Computed values

substrate-free HfO2 film 5 cation layers thick, cut parallel to the (111) plane of the monoclinic P21/c crystal, lattice relaxed parallel to the surface, original as-cut areas, both faces bare by LDA on r2SCAN+rVV10 geometries (remark: not checked against measurements) => surface energy (mean of both faces) 1.54 J/m², energy relative to the bulk monoclinic (P21/c) phase 467.7 meV per cation, magnitude of the difference between its faces' vacuum levels 0.00 eV
substrate-free ZrO2 film 6 cation layers thick, cut parallel to the (001) plane of the monoclinic P21/c crystal, under +1.5% biaxial strain, clean surfaces by one-shot HSE06 on r2SCAN+rVV10 orbitals and geometries (remark: not checked against measurements) => surface energy (mean of both faces, relative to the equally strained crystal) 1.50 J/m², energy relative to the bulk monoclinic (P21/c) phase without strain 458.1 meV per cation, energy of the equally strained crystal that it was cut from relative to the bulk monoclinic (P21/c) phase without strain 25.7 meV per cation
a free-standing (111) film of 3 cation layers cut from polar orthorhombic (Pca21) Hf0.5Zr0.5O2, polar axis c, Hf and Zr in alternate planes, with 1 × (F⁻ added on the positive face and O replaced by F on the negative face) per 45 Å² cell by one-shot HSE06 on r2SCAN+rVV10 orbitals and geometries (remark: not checked against measurements) => surface energy (mean of both faces, relative to the crystal and free HF and H2O at 0 K) 0.76 J/m², energy relative to the bulk monoclinic (P21/c) phase and free HF and H2O at 0 K 427.0 meV per cation, energy of the crystal that it was cut from relative to the bulk monoclinic (P21/c) phase 66.1 meV per cation, energy change from the bare film (per pair of charges put on the faces, taking up HF and giving off H2O, negative if favorable) -2.679 eV, change in ionisation energy from the bare film (from the bulk band edge, mean of both faces) 0.12 eV